Compound & Symmetry & System & Method & Result \\
\hline
Rb5ClI4 & Immm, No. 71 & - & PET-MAD-S 1.6 (machine-learned potential) & lowest zone-center optical phonon frequency (negative if imaginary) 19.03 cm^-1 \\
scheelite-type lutetium vanadate & - & -1% biaxial strain in the (110) plane & DFT (r2SCAN) & lowest zone-center optical phonon frequency (negative if imaginary) 114.3 cm^-1; average high-frequency dielectric constant 4.888; polarization-averaged long-wavelength refractive index 2.211 \\